Computed values

HSE06 predicts that the (100) surface of SrO3 (Aea2) (8.8 Å film) has a surface energy of 0.49 J/m^2.
HISS gives a (110)-oriented tetragonal Ta₈Cr surface (No. 139) (20.6 Å thick layer) (remark: doubtful: it includes the strain energy of another functional's geometry) a surface energy of 2.69 J/m^2.
N12 predicts that the (110) surface of Ti3CuZn2 (P4/mmm) (5.9 Å film) (remark: doubtful: it includes the strain energy of another functional's geometry) has a surface energy of 1.89 J/m^2.
r²SCAN gives the (100) surface of SrPd2Sb2 (P4/nmm) (11.6 Å film) a surface energy of 0.71 J/m^2.
HSE06 gives the (010) surface of RbK2I3 (Immm) (10.7 Å film) a surface energy of 0.08 J/m^2.
PET-OMat-S (machine-learned potential) gives the (100) surface of Hf4NbC5 (I4/m) (14.5 Å film) a surface energy of 2.27 J/m^2.
r²SCAN gives a (110)-oriented cubic Ba₂LaRhO₆ surface (No. 225) (6.0 Å thick layer) a surface energy of 1.02 J/m^2.
r²SCAN+SOC gives a (110)-oriented tetragonal Ca₂PtAu surface (No. 123) (9.9 Å thick layer) a surface energy of 0.77 J/m^2.